First-principles data

| crystal | space group | case | functional | result | observed |
|---|---|---|---|---|---|
| fcc Ir | Fm-3m | -0.75% biaxial strain in the (111) plane | PBE | density of states within about 0.2 eV of the Fermi level 0.931 states/eV per atom; mean Fermi velocity 7.818 10⁵ m/s; energy relative to the unstrained cell 4.082 meV/atom; mean in-plane stress, positive in tension -6.079 GPa | - |
| tetragonal PbTiO3 | P4mm | on the lattice of BaTiO3 | PBE | lowest optical phonon at the zone centre (negative if imaginary) 77.32 cm⁻¹; mean electronic relative permittivity 6.806; long-wavelength refractive index (mean over directions) 2.609; birefringence (extraordinary less ordinary index) -0.106 | unstrained PbTiO3 (P4mm): electronic permittivity 7 (300 K); unstrained PbTiO3 (tetragonal, P4mm): refractive index 2.75 (at 589 nm) |
| VSeTe | - | two-dimensional (2D) nanosheet, uniaxial strain of +1% parallel to the shortest primitive vector | r²SCAN+rVV10 | ionization potential 5.56 eV | - |
| WTiO4 | Cmmm | +3% biaxial strain in the (010) plane | PBE | density of states within about 0.2 eV of the Fermi level 0.710 states/eV per atom | - |